Simulation summary

amorphous Al<sub>2</sub>O<sub>3</sub> bearing 7.2 OH groups per square nanometer, O atom (bonded to C, and to Al of the surface) of intact adsorbed HCOOH, surface coverage 0.90 nm⁻² by HSE06 ΔSCF on r2SCAN+rVV10 geometries (remark: one small patch, and a learned potential made the glass; the surface is metastable, as it has a lower form; at best metastable, as a reacted form is lower) → oxygen 1s ionisation energy referred to the adsorbate-free surface's vacuum level after calibration against a single measured line 538.88 eV, O 1s binding energy shift relative to the substrate peak 2.89 eV
(0001) surface of α-quartz (SiO<sub>2</sub>) with 9.7 geminal silanol groups per nm², surface O atom (bonded to H and Si, and to Al of the adsorbate; donating an H bond to O; 0.1 Å below the adsorbate-free surface's top heavy atom) beside intact adsorbed AlMe3, surface coverage 0.70 nm⁻² by r2SCAN ΔSCF on r2SCAN+rVV10 geometries (remark: its lab check passed, but had no case like this) → oxygen 1s ionisation energy referred to the adsorbate-free surface's vacuum level after calibration against a single measured line 538.80 eV, O 1s binding energy shift relative to the substrate peak 0.80 eV, initial-state contribution to the O 1s core-level shift relative to the substrate peak 0.66 eV, final-state contribution to the O 1s core-level shift relative to the substrate peak 0.14 eV
bare amorphous InGaZnO4, surface O atom (bonded to Ga, and to Si of the adsorbate; 0.4 Å above the adsorbate-free surface's top heavy atom) beside reacted trisilylamine (split into H8NSi3 (on O and Zn) and H (on Ga)), coverage 0.86 per nm² by r2SCAN ΔSCF on r2SCAN+rVV10 geometries (remark: its lab check passed, but had no case like this; one small patch, and a learned potential made the glass; other products may be lower) → oxygen 1s ionisation energy referred to the adsorbate-free surface's vacuum level after calibration against a single measured line 537.19 eV, O 1s binding energy shift relative to the substrate peak 1.16 eV, initial-state contribution to the O 1s core-level shift relative to the substrate peak 0.15 eV, final-state contribution to the O 1s core-level shift relative to the substrate peak 1.01 eV
hydroxylated m-HfO<sub>2</sub>(-111) with terminal and bridging OH coverages of 2.3 and 2.3 nm⁻², surface O atom (bonded to Hf, and to Mo of the adsorbate; accepting an H bond from O; 0.1 Å above the adsorbate-free surface's top heavy atom) beside the adsorbed product of the step O-H* + MoO2Cl2 → O-MoO2Cl* + HCl, surface coverage 0.76 nm⁻² by PBEsol ΔSCF on r2SCAN+rVV10 geometries (remark: its lab check passed, but had no case like this; the product may have lower forms) → oxygen 1s ionisation energy referred to the adsorbate-free surface's vacuum level after calibration against a single measured line 536.36 eV, O 1s binding energy shift relative to the substrate peak 1.01 eV
Ru(0001) slab with an ordered (2×2) overlayer of O adatoms in threefold hcp positions (¼ monolayer), surface O atom (bonded to 3 Ru, and to Al of the adsorbate; 0.2 Å above the adsorbate-free surface's top heavy atom) beside intact adsorbed AlHMe2, surface coverage 0.99 nm⁻² by r2SCAN ΔSCF on r2SCAN+rVV10 geometries (remark: its lab check passed, but had no case like this; partly dissociated, with a bond stretched by over 18%; at best metastable, as a reacted form is lower) → O 1s BE (vs. E<sub>F</sub>, one-point calibration to experiment) 530.47 eV
fluorinated (001) surface of monoclinic ZrO<sub>2</sub> with a bridging F coverage of 7.5 nm⁻², surface O atom (bonded to 2 Zr; 0.2 Å below the surface's top heavy atom; one of 4 alike) by HSE06 ΔSCF on r2SCAN+rVV10 geometries (remark: its lab check passed, but had no case like this) → binding energy E<sub>b</sub> of the oxygen 1s level with respect to the vacuum level on a scale anchored to one measured peak 535.61 eV, O 1s binding energy shift relative to the substrate peak -0.57 eV
clean (101) face of TiO<sub>2</sub> in the anatase structure, O atom (in ClMoO2; bonded to Mo) of the adsorbed product of the step MoO2Cl2 → MoO2Cl* + Cl*, surface coverage 0.86 nm⁻² by r2SCAN ΔSCF on r2SCAN+rVV10 geometries (remark: its lab check passed, but had no case like this; the product may have lower forms) → oxygen 1s ionisation energy referred to the adsorbate-free surface's vacuum level after calibration against a single measured line 536.80 eV, O 1s binding energy shift relative to the substrate peak 1.22 eV, initial-state contribution to the O 1s core-level shift relative to the substrate peak 0.96 eV, final-state contribution to the O 1s core-level shift relative to the substrate peak 0.26 eV